First-principles data

the aqueous reaction CH3C(O)OOH + Si(OH)3(CH2SiH3) → CH3COOH + Si(OH)3(OCH2SiH3), undissociated molecules at 1 mol/L in pure water, no explicit solvent
functional: ωB97M-V/SMD//B3LYP-D4
remark: checked against only a few measurements
Δ_rG(25 °C): -310.3 kJ/mol
E_el(products) − E_el(reactants): -317.0 kJ/mol